{"compound": "monoclinic IrNiTh2", "space_group": "P21/m, no. 11", "method": "phonons alone in PBEsol, at 300 K", "electron λ_mfp(300 K) [nm]": 7.4}